{"compound": "Na3Li2InO4 (sodium lithium indium oxide)", "space_group": "#5", "method": "WC", "remark": "doubtful: the cell and its end members may not have kept one structure", "formation energy referenced to the C2/m phases of Li5InO4 and Na5InO4 [meV/atom]": 52.26}